Q: What does PBEsol give for GaIn$_{3}$Sb$_{4}$ (space group P4/mmm) (remark: doubtful)?
A: The density of states within about 0.2 eV of the Fermi level is 0.602 states/eV per atom.

Q: What does PBEsol give for Hf4Ti2SiGe3 (space group Amm2) (+2.4% uniaxial strain along [100], other dimensions held)?
A: The density of states within about 0.2 eV of the Fermi level is 0.898 states/eV per atom, the energy relative to the unstrained cell is 7.058 meV/atom and the uniaxial stress, positive in tension is 5.224 GPa.

Task: estimate the HISS result for Sr2ZrPt3Sb4 (space group P-4m2).
Answer: density of states within about 0.2 eV of the Fermi level 0.342 states/eV per atom

Q: What does AM05 give for Ni3Si (space group Pm-3m) (+2% biaxial strain in the (110) plane, other dimensions held)?
A: The density of states within about 0.2 eV of the Fermi level is 0.590 states/eV per atom, the mean Fermi velocity is 1.441 10⁵ m/s, the energy relative to the unstrained cell is 15.26 meV/atom and the mean in-plane stress, positive in tension is 10.99 GPa.

Q: What does HSE06 give for Co$_{4}$NbGe$_{3}$ (space group I4/mmm) (remark: doubtful: it relaxed to a cell whose proportions differ from the given one's by over 8%)?
A: The density of states within about 0.2 eV of the Fermi level is 0.196 states/eV per atom, the spin polarisation near the Fermi level is 71.37 %, the elastic constant C11 is 210.1 GPa, the elastic constant C12 is 128.3 GPa, the elastic constant C13 is 131.1 GPa and the elastic constant C33 is 264.3 GPa.

Q: What does HSE12 give for CuPt$_{7}$ (space group Fm-3m) (under 2.5 GPa pressure)?
A: The density of states within about 0.2 eV of the Fermi level is 0.594 states/eV per atom.

Task: estimate the OFR2 result for hexagonal Ni2In (space group P63/mmc).
Answer: density of states within about 0.2 eV of the Fermi level 0.678 states/eV per atom

Q: What does rMS-RPBEl give for Nb$_{2}$TiHfSi$_{4}$ (space group Pmmm)?
A: The density of states within about 0.2 eV of the Fermi level is 0.510 states/eV per atom.

Task: estimate the BLYP result for RuPtGeSi (space group Pm).
Answer: density of states within about 0.2 eV of the Fermi level 0.234 states/eV per atom

Q: What does LDA (VWN) give for NbCu (space group Pm-3m) (keeping the CuZr lattice)?
A: The density of states within about 0.2 eV of the Fermi level is 0.790 states/eV per atom and the mean Fermi velocity is 3.566 10⁵ m/s.

Task: estimate the MN12-SX result for MgTaCo2 (space group Fm-3m).
Answer: density of states within about 0.2 eV of the Fermi level 0.215 states/eV per atom, spin polarisation near the Fermi level 96.65 % and largest spin moment on one atom 1.291 μB

Q: What does PBEsol give for Ga$_{3}$CuSc$_{2}$ (space group P3m1)?
A: The density of states within about 0.2 eV of the Fermi level is 0.254 states/eV per atom, the shear modulus (Hill average) is 68.31 GPa, the Young's modulus (Hill average) is 165.6 GPa, the elastic constant C11 is 196.1 GPa, the elastic constant C12 is 73.40 GPa and the elastic constant C13 is 47.39 GPa.

Q: What does r2SCAN+rVV10 give for NiY$_{5}$Se$_{4}$ (space group I4/m) (ε$_{biax}$ = +0.8% in the (001) plane)?
A: The density of states within about 0.2 eV of the Fermi level is 0.679 states/eV per atom, the energy relative to the unstrained cell is 1.730 meV/atom and the mean in-plane stress, positive in tension is 1.376 GPa.

Q: What does HSE06+D3(BJ) give for TaO$_{2}$ (space group P-3m1)?
A: The density of states within about 0.2 eV of the Fermi level is 0.471 states/eV per atom and the mean Fermi velocity is 4.635 10⁵ m/s.

Task: estimate the rev-vdW-DF2 result for B11 AgTi.
Answer: density of states within about 0.2 eV of the Fermi level 0.538 states/eV per atom

Q: What does HSE06 give for Pd7Al (space group I4/mmm)?
A: The density of states within about 0.2 eV of the Fermi level is 0.747 states/eV per atom.

Q: What does rev-vdW-DF2 give for ReMoTe$_{4}$ (space group P-6m2) (under 4 GPa pressure)?
A: The density of states within about 0.2 eV of the Fermi level is 0.639 states/eV per atom.

Q: What does WC give for B1 ZnSe?
A: The density of states within about 0.2 eV of the Fermi level is 0.351 states/eV per atom and the mean Fermi velocity is 4.883 10⁵ m/s.

Task: estimate the AM05 result for MnFe2Pt2Co (space group P4/mmm).
Answer: density of states within about 0.2 eV of the Fermi level 0.741 states/eV per atom, spin polarisation near the Fermi level -43.64 % and largest spin moment on one atom 3.586 μB

Task: estimate the HSE06 result for Al$_{4}$Ga$_{3}$Ba$_{2}$Ge (space group P-4m2) (ε$_{biax}$ = +4.5% in the (001) plane).
Answer: density of states within about 0.2 eV of the Fermi level 0.256 states/eV per atom and mean in-plane stress, positive in tension 4.058 GPa

Task: estimate the LDA (VWN) result for Co$_{2}$MgB$_{2}$ (space group I4/mmm).
Answer: density of states within about 0.2 eV of the Fermi level 0.286 states/eV per atom

Q: What does r2SCAN give for CdNiMg$_{2}$ (space group Fm-3m)?
A: The density of states within about 0.2 eV of the Fermi level is 0.384 states/eV per atom, the mean Fermi velocity is 8.708 10⁵ m/s, the shear modulus (Hill average) is 29.10 GPa, the Young's modulus (Hill average) is 76.99 GPa, the elastic constant C11 is 86.52 GPa and the elastic constant C12 is 65.34 GPa.

Task: estimate the WC result for AuSn4P2 (space group C2/m).
Answer: density of states within about 0.2 eV of the Fermi level 0.318 states/eV per atom

Q: What does LDA give for Pt$_{3}$V (space group Pm-3m)?
A: The density of states within about 0.2 eV of the Fermi level is 1.067 states/eV per atom, the mean Fermi velocity is 2.508 10⁵ m/s, the spin polarisation near the Fermi level is 73.31 %, the shear modulus (Hill average) is 128.5 GPa, the Young's modulus (Hill average) is 336.4 GPa and the elastic constant C11 is 414.9 GPa.